DFT results

When wurtzite cadmium sulfide (P63mc) is calculated with hybrid DFT (HSE06), the computed E_g (direct) is 2.23 eV. Measurements on it find a band gap of 2.4 eV (greenockite).